DFT results

Calculations on ordered TiS$_{0.8}$Se$_{1.2}$ [Cm] (50% unlike-species pairs, Cm ordering) with rSCAN (remark: doubtful: it includes the strain energy of another functional's geometry) yield a configurational energy relative to the ordered C2/m structure containing 53% unlike pairs of 0.412 meV atom⁻¹.